DFT results

isolated slab with 8 metal-atom layers built from bulk P21/c HfO2 in the (-101) orientation, with 1 × (O replaced by NH) on each face per 35 Å² cell | r2SCAN+rVV10 (remark: not checked against measurements) | mean cation–NH bond distance for 2-fold coordinated NH at the surface: 2.10 Å | mean net Bader charge of NH bridging 2 cations at the surface: -1.18 e | average surface M–O_3c bond length: 2.10 Å | mean Bader charge of 3-coordinate oxygen at the surface: -1.30 e